DFT results

With HSE06, we obtain for cubic MoFeSn [F-43m] a computed bandgap energy of 0.6 eV.
With HSE06, we obtain for Rb7Au3O2 [I4/mmm] a computed bandgap energy of 1.2 eV.
Calculations on monoclinic YIn3Se6 [P21/m] with HSE06 yield a computed bandgap energy of 1.0 eV.
Calculations on monoclinic SrPt(PO4)2 [C2/c] with HSE06 yield a computed bandgap energy of 3.5 eV.
Calculations on Tl4AlF7 [C2/m] with HSE06 yield a computed bandgap energy of 4.2 eV.
With r2SCAN+U, we obtain for trigonal LiMnPuO6 [P-31c] a computed bandgap energy of 1.6 eV.
With HSE06, we obtain for orthorhombic CsNpWO6 [Imma] a computed bandgap energy of 2.1 eV.
With HSE06, we obtain for rhombohedral Ba2ScTiS6 [R-3m] a computed bandgap energy of 0.0 eV.
With HSE06, we obtain for monoclinic FeAu2 [C2/m] a computed bandgap energy of 0.0 eV.
Calculations on TlCO3 [R-3] with HSE06 yield a computed bandgap energy of 3.0 eV.
With HSE06, we obtain for tetragonal AgCuHgSnSe4 [I-4] a computed bandgap energy of 0.3 eV.
With HSE06, we obtain for tetragonal Ti5Se4 [I4/m] a computed bandgap energy of 0.0 eV.
Calculations on orthorhombic Sr2Au3Al5 [Ibam] with r²SCAN yield a computed bandgap energy of 0.0 eV.
With HSE06, we obtain for monoclinic C3H16N6O2S3 [C2/c] a computed bandgap energy of 4.8 eV.
Calculations on Na2AsBr5 [C2] with r2SCAN+rVV10 yield a computed bandgap energy of 2.0 eV.
With r2SCAN+rVV10, we obtain for trigonal TlHgSbCl6 [P-31c] a computed bandgap energy of 2.4 eV.